DFT results

LiPr2FeO6 in P2_1/c / DFT-r2SCAN / density ρ 6.59 g/cc / formation energy ΔE_cp relative to the most competing phases -85 meV atom⁻¹